Computed values

r2SCAN meta-GGA run on Ir3 O5 (Pm) finished: volumetric mass density = 12.45 g/cm3, energy relative to competing phases = 55 meV/atom, energy of cohesion = 5.28 eV/atom, density of states at the Fermi level = 0.53 per eV per atom
r2SCAN+U run on BaMo2O2(P2O7)2 (P21/c) finished: volumetric mass density = 3.84 g/cm3, energy relative to competing phases = 6 meV/atom
HSE06 hybrid DFT run on Co1 N1 Sr1 (Cmcm) finished: maximum local moment m_max = 1.72 Bohr magnetons, volume magnetization μ0M = 0.00 T
r2SCAN meta-GGA run on Co3 Pd9 Te8 (C2) finished: G = 30 GPa, E = 80 GPa
r2SCAN meta-GGA run on Ru2 S5 Sr1 (P-1) finished: calculated band gap = 0.16 eV
HSE06 hybrid DFT run on Cs23 O35 Ti12 (P1) finished: calculated Eg^dir = 3.39 eV, volumetric mass density = 4.17 g/cm3, energy relative to competing phases = 24 meV/atom
r2SCAN meta-GGA run on Ag1 La2 Nb1 (P4/nmm) (remark: the magnetic order is undecided) finished: magnetic moment = 0.33 μB per atom
r2SCAN+rVV10 run on Sb2 Se7 Si1 (P21) finished: volumetric mass density = 4.69 g/cm3, energy relative to competing phases = 23 meV/atom, energy of cohesion = 3.21 eV/atom
r2SCAN meta-GGA run on Ga2 Ge1 N4 Sr1 (P6122) finished: calculated band gap = 1.76 eV
r2SCAN+rVV10 run on Bi2 Te5 W1 (R-3m) (remark: the magnetic order is undecided) finished: magnetic moment = 0.27 μB per atom
r2SCAN+U run on Fe3 In1 O6 (Ia-3) finished: magnetisation μ₀M with spins free to rotate = 0.00 T, stabilization energy of the lowest collinear or noncollinear state relative to the ferromagnet = 118 meV per magnetic atom
r2SCAN+U run on Hf1 O5 Ti3 (Cm) finished: maximum local moment m_max = 1.15 Bohr magnetons, volume magnetization μ0M = 0.00 T
r2SCAN meta-GGA run on Cd1 Cr2 Te2 (P-4m2) finished: magnetic moment = 0.03 μB per atom
r2SCAN meta-GGA run on P1 V1 Zr1 (P-62m) finished: volumetric mass density = 6.17 g/cm3, energy relative to competing phases = 47 meV/atom, energy of cohesion = 5.75 eV/atom, density of states at the Fermi level = 0.29 per eV per atom
r2SCAN meta-GGA run on Bi2Fe4O9 (Pbam), (100) surface finished: E_surf = 0.83 J m-2
r2SCAN with spin-orbit coupling, self-consistent run on B2 Fe5 Si1 (I4/mcm) finished: self-consistent r2SCAN magnetocrystalline anisotropy constant K = -0.44 MJ/m³, magnetocrystalline anisotropy energy (MAE) per magnetic atom from self-consistent r²SCAN calculations = -0.044 meV
r2SCAN meta-GGA run on (101) B2 Ir11 Rh1 Sc2 Sn2 surface (P4mm) finished: E_surf = 2.26 J m-2
r2SCAN meta-GGA run on Mn1 Pd1 Pt1 (P4/mmm) finished: bulk modulus B0 = 179 GPa
r2SCAN+U run on Cu2 Lu2 O5 (Pna21) finished: volumetric mass density = 8.23 g/cm3, energy relative to competing phases = 21 meV/atom
r2SCAN meta-GGA run on Bi1 Cr1 Ti5 V1 (Pmm2) finished: bulk modulus B0 = 105 GPa
r2SCAN meta-GGA run on (2-30) Al4 Be2 Ge1 N8 Si1 surface (P1) (remark: may be polar) finished: E_surf = 2.29 J m-2
r2SCAN+U run on Mo2 Na1 O15 P3 Rh1 Tl1 (P21/m) finished: bulk modulus B0 = 128 GPa
r2SCAN+rVV10 run on Cl7 Pr1 Zr1 (C2/m) finished: volumetric mass density = 3.14 g/cm3, energy relative to competing phases = 44 meV/atom
r2SCAN meta-GGA run on Na2 Pb1 Tc1 (P3m1) finished: magnetic moment = 0.00 μB per atom
r2SCAN+U run on CuTiO2 (P-1) finished: E_form = -2.33 eV/atom
r2SCAN+rVV10 run on Al3Si4Sb3 (P1), no spin finished: calculated Eg^dir = 1.45 eV
r2SCAN+U run on O3 Ti2 (C2/c) finished: maximum local moment m_max = 0.64 Bohr magnetons, volume magnetization μ0M = 0.00 T, lowest energy among non-FM spin configurations, referenced to FM = -16 meV per magnetic atom
r2SCAN+rVV10 run on Sb2Po2Te (R-3m) finished: volumetric mass density = 7.72 g/cm3, energy relative to competing phases = -21 meV/atom, energy of cohesion = 2.68 eV/atom, density of states at the Fermi level = 0.01 per eV per atom
r2SCAN meta-GGA run on CoRhO3 (R3c) finished: volumetric mass density = 7.33 g/cm3, energy relative to competing phases = 47 meV/atom, energy of cohesion = 4.79 eV/atom
r2SCAN meta-GGA run on NiPd2 (Pnma), (101) surface finished: work function Φ = 4.80 eV
r2SCAN meta-GGA run on TiOs3O8 (Immm) finished: bulk modulus B0 = 275 GPa
PBEsol+DMFT at 600 K with a fixed double counting run on L12 Ni3Pt (Pm-3m), double counting: fixed, bands: pbesol, kelvin: 600 finished: percentage of magnetic-ion-derived states at the poorer edge of the DMFT gap Eg, reported as 0 if Eg is zero or set by a wide band = 0.00 %